When NbPd2 (Immm) (at 6 GPa) is calculated with r2SCAN, the density of states within about 0.2 eV of the Fermi level is 0.568 states/eV per atom and the mean Fermi velocity is 5.932 10⁵ m/s.

When LiYLuF7 (Amm2) is calculated with r2SCAN, the volume is 16 Å³/atom.

When Cd4GeS5 (I4/mmm) is calculated with rev-vdW-DF2 (remark: doubtful: it includes the strain energy of another functional's geometry), the formation energy is -0.6 eV/atom.

We ran PET-OMAD-S (machine-learned potential) on AlInZnS$_4$ (I$\bar{4}$) and found that its volume is 22 Å³/atom.

When NaCl-type SrO (biaxial ε$_∥$ = +1.6%, (001) plane) is calculated with PBEsol, the lowest optical phonon at the zone centre (negative if imaginary) is 170.5 cm⁻¹, the mean electronic relative permittivity is 3.875, the long-wavelength refractive index (mean over directions) is 1.968 and the birefringence (extraordinary less ordinary index) is 0.004. In experiments on unstrained SrO (Fm-3m), the electronic permittivity is 3.31 (square of refractive index, labelled sodium D line) and the refractive index is 1.871 (at 589 nm).

We ran PET-OMat-S+D3(BJ) (machine-learned potential) on ZnHgMgSSe$_2$ (Cc) and found that its transverse speed of sound in a polycrystal is 1.820 km/s and its elastic Debye temperature is 209.7 K.

When BiCdCsCl$_6$ (P312) is calculated with PBEsol, the bulk modulus is 14 GPa.

We ran vdW-DF-C09 on Ga$_2$Hg$_2$S$_3$Se (Cm) (with the lattice vectors of In$_2$Ga$_2$S$_3$Se) and found that its density of states within about 0.2 eV of the Fermi level is 0.434 states/eV per atom.